First-principles data

- Pt2Ni6GeSi3 (space group Pm), neutral Ni vacancy (site 1 of 6), 24-atom cell, from the pure elements: r2SCAN (remark: doubtful: it includes the strain energy of another functional's geometry) formation enthalpy 0.76 eV
- 4H-germanium, (0001)-oriented surface, 6.6 Å slab, dangling bonds saturated with H: LDA calculated band gap 0.62 eV
- BaMn2Sb2 (space group I4/mmm), Mo substituting for Mn, 10% Mo: PBEsol (remark: not the ground state; doubtful: the cells may differ in a second way, such as a distortion that only some of them made, so their differences needn't come from the stated change) density of states within about 0.4 eV of the Fermi energy 0.751 states/eV per atom, spin polarisation in the vicinity of the Fermi level -14.40 %, total spin moment m_s of the cell 28.86 μB, maximum atom-resolved spin moment 3.322 μB
- rhombohedral Si2GeSn (space group R3m), (11-20)-oriented surface, 6.1 Å slab, dangling bonds saturated with H: PBEsol calculated band gap 1.34 eV
- monoclinic AlGa3As4 (space group Cm), neutral gallium-site vacancy (site 1 of 3), 32-atom host supercell, chemical potentials taken from the elemental phases: PBE+D3(BJ) (remark: doubtful: it includes the strain energy of another functional's geometry) formation enthalpy 3.44 eV
- NiAl (nickel monoaluminide), (110) surface slab, ≈8 Å thick, Al → Ge substitution at the outermost Al sites: PBEsol mean nearest-neighbour (NN) spacing 2.458 Å, distance between the outermost atomic planes 6.319 Å, shortest interatomic distance between a substituted site and the remainder of the film 2.489 Å
- tetragonal RhCo (space group P4/mmm), (110)-oriented surface, film thickness 3.8 Å: LDA density of states within about 0.2 eV of the Fermi energy 1.954 states/eV per atom, spin polarisation in the vicinity of the Fermi level -29.35 %, maximum atom-resolved spin moment 1.829 μB
- rhombohedral AlInPAs (space group R3m), (11-20)-oriented surface, film thickness 10.2 Å: PBEsol EA 4.39 eV
- La4Y2O9 (space group C2/m), (100) surface, 13.5 Å film: r2SCAN IP 3.93 eV
- 3R-moly disulfide (space group R3m), two-dimensional structure, 3-layer-thick film: PBE+D3(BJ) cleavage energy 0.55 J m⁻²
- trigonal SnTiS3Se (space group P3m1), antimony atom occupying a selenium lattice site, 1/4 substitution: PBE+D3(BJ) unit-cell parameter a 3.555 Å, c lattice constant 11.87 Å, mean distance between the dopant and its 3 nearest neighbours 2.887 Å, volume change per atom 1.349 %
- rhombohedral Sn2Pb3S4Se (space group R3m), (11-20)-oriented surface, film thickness 8.5 Å: PET-MAD-S 1.6 (machine-learned potential) surface energy 0.19 J m⁻²
- monoclinic HfZrGeTiO8 (space group P2): PBEsol (remark: doubtful: it includes the strain energy of another functional's geometry) enthalpy of formation -2.94 eV atom⁻¹
- rhombohedral AlGa (space group R-3m), tin atom occupying a gallium lattice site, 25% Sn substitution: r2SCAN+rVV10 (remark: doubtful: the k-mesh, or the interpolation on it, may be too coarse) density of states within about 0.4 eV of the Fermi energy 0.390 states/eV per atom
- monoclinic Al5Ni2 (space group C2/m), neutral aluminum antisite on the nickel site, supercell size: 28 atoms: PBEsol average displacement of first-nearest-neighbor atoms away from the defect site 0.029 Å, maximum host-atom displacement 0.325 Å
- NaCl-type lanthanum monoarsenide, (110)-oriented surface, film thickness 15.3 Å: PBE vacuum work function 3.37 eV